Computed values

Compound & System & Method & Remark & Result \\
\hline
methylated a-SiO$_{2}$ (SiOCH model) with 2.8 Si-CH$_{3}$ and 1.4 OH per nm² & 1,3-dimethylimidazol-2-ylidene adsorbed, at a gas pressure of 10 Pa, in a 1.45 nm² simulation cell & transition-state theory on ωB97M-V//r2SCAN+rVV10 & not checked against measurements; one patch of a glass that a learned potential made; the slab may have a lower form & log10 of the equilibrium fractional coverage of the molecular (non-dissociated) precursor state at 250 °C, ignoring its reactions -2.7 \\
a-Al$_{2}$O$_{3}$ slab with 7.2 surface OH per nm² & MoO2Cl2 adsorbed on a full inhibitor layer of trichloro(propyl)silane (bound by Si(nPr)Cl3 + H* → SiC3H7Cl2* + HCl; 2.7 per nm²), at a gas pressure of 10 Pa, in a 1.11 nm² simulation cell & transition-state theory on HSE06-D3(BJ)//r2SCAN+rVV10 & not checked against measurements; one patch of a glass that a learned potential made; the slab has a lower form; with estimated vibrations & log10 of the equilibrium fractional coverage of the molecular (non-dissociated) precursor state at 400 °C, ignoring its reactions -6.7 \\
Cu(111) (clean surface) & HfCl4 adsorbed on a full inhibitor layer of HCOOH (bound by HCOOH → CHO2* + ½ H2; 6.7 per nm²), at a gas pressure of 10 Pa, in a 1.48 nm² simulation cell & transition-state theory on r2SCAN+rVV10 & not checked against measurements; the inhibitors move aside, over an unknown barrier; with estimated vibrations & log10 of the equilibrium fractional coverage of the molecular (non-dissociated) precursor state at 250 °C, ignoring its reactions 0.0 \\
TiN(111), with a full layer of O in the places of the next N, and H on one O in three & Mo(CO)6 adsorbed, 0.93 nm² cell, gas at 10 Pa & transition-state theory on rev-vdW-DF2//r2SCAN+rVV10 & not checked against measurements & log10 of the equilibrium fractional coverage of the molecular (non-dissociated) precursor state at 250 °C, ignoring its reactions -9.4 \\
(0001) surface of β-Si$_{3}$N$_{4}$ with 6.0 OH and 6.0 NH groups per square nanometre & butanal adsorbed, at a gas pressure of 10 Pa, in a 1.50 nm² simulation cell & transition-state theory on optB88-vdW//r2SCAN+rVV10 & not checked against measurements; the slab has a lower form & log10 of the equilibrium fractional coverage of the molecular (non-dissociated) precursor state at 250 °C, ignoring its reactions -5.3 \\
Ru(0001) (clean surface) & (2,4-dimethylpentadienyl)(ethylcyclopentadienyl)ruthenium adsorbed on a full inhibitor layer of aniline (bound by aniline → C6H6N* + ½ H2; 1.9 per nm²), less one molecule per cell,, at a gas pressure of 10 Pa, in a 1.57 nm² simulation cell & transition-state theory on rev-vdW-DF2//r2SCAN+rVV10 & not checked against measurements; with estimated vibrations & log10 of the equilibrium fractional coverage of the molecular (non-dissociated) precursor state at 250 °C, ignoring its reactions -2.4 \\
bare W(110) & bis(diethylamino)silane adsorbed, 1.13 nm² cell, gas at 10 Pa & transition-state theory on r2SCAN+rVV10 & crowded by its periodic images & log10 of the equilibrium fractional coverage of the molecular (non-dissociated) precursor state at 250 °C, ignoring its reactions 0.0 \\
bare Mo(110) & Mo(CO)6 adsorbed on a full inhibitor layer of 1-octanethiol (bound by OctSH → C8H17S* + ½ H2; 5.9 per nm²), less one molecule per cell,, 1.54 nm² cell, gas at 10 Pa & transition-state theory on optB88-vdW//r2SCAN+rVV10 & not checked against measurements; the reference layer relaxed to a lower form; with estimated vibrations & log10 of the equilibrium fractional coverage of the molecular (non-dissociated) precursor state at 250 °C, ignoring its reactions -8.8 \\
native oxide of Co metal (wurtzite CoO(0001) model, 5.7 bridging OH groups per nm²) & H2 adsorbed, at a gas pressure of 10 Pa, in a 1.40 nm² simulation cell & transition-state theory on rev-vdW-DF2//r2SCAN+rVV10 & not checked against measurements; this method nearly closes the oxide's gap & log10 of the equilibrium fractional coverage of the molecular (non-dissociated) precursor state at 250 °C, ignoring its reactions -8.2 \\
a-HfO$_{2}$ slab with 6.7 surface OH per nm² & MoO2Cl2 adsorbed on a full inhibitor layer of trimethoxy(propyl)silane (bound by Si(nPr)(OMe)3 + H* → SiC5H13O2* + CH4O; 2.5 per nm²), less one molecule per cell,, at a gas pressure of 10 Pa, in a 1.19 nm² simulation cell & transition-state theory on ωB97M-V//r2SCAN+rVV10 & not checked against measurements; one patch of a glass that a learned potential made; with estimated vibrations & log10 of the equilibrium fractional coverage of the molecular (non-dissociated) precursor state at 400 °C, ignoring its reactions -1.6 \\
a-TiO$_{2}$ slab with 4.1 surface OH per nm² & Hf(NO3)4 adsorbed, at a gas pressure of 10 Pa, in a 1.46 nm² simulation cell & transition-state theory on rev-vdW-DF2//r2SCAN+rVV10 & not checked against measurements; one patch of a glass that a learned potential made & log10 of the equilibrium fractional coverage of the molecular (non-dissociated) precursor state at 250 °C, ignoring its reactions -3.4 \\